Within r²SCAN, In2SSe2 (Imm2) is found to have an average nearest-neighbor distance of 2.494 Å, a lattice parameter a of 4.108 Å, a unit cell dimension b of 12.22 Å and an average nearest-neighbor distance at the 4-coordinate In site of 2.581 Å.